Computed values

Q: What does r2SCAN+rVV10 give for a surface O atom (bonded to 3 Al; 2.5 Å below the adsorbate-free surface's top heavy atom) beside intact adsorbed HfCl4 on hydroxylated α-Al2O3(0001) (5.1 terminal OH/nm², 5.1 bridging OH/nm²) (0.73 nm⁻² coverage) (remark: a bond of the surface opens)?
A: The length of the shortest oxygen–aluminum bond is 1.72 Å and the maximum O–Al bond length is 1.84 Å.